Calculated properties

titanium grain-boundary diffusion along the CSL Σ5 (210)[001] symmetric tilt boundary in face-centred cubic copper / RPBE (remark: the same calculation in r2SCAN missed its lab check) / energy of the segregated solute minus that at its most stable site in bulk Cu -0.29 eV